gaseous SiHCl2I⁺, doublet, cation of: dichloroiodosilane | ωB97X-D3(BJ) | largest Cl–Si–H bond angle: 116 deg | Cl-Si-I bond angle (min.): 93 deg | largest Cl–Si–I bond angle: 107 deg | H–Si–I interatomic angle: 105 deg